When a (0001)-oriented surface of beta-Si3N4 (4.4 Å film) is calculated with optB88-vdW (remark: doubtful: it includes the strain energy of another functional's geometry), the γ_surf is 3.2 J m⁻². Experiment gives Si3N4 (phase not stated) a mean surface energy of 1.8 J/m² (clean powder surface).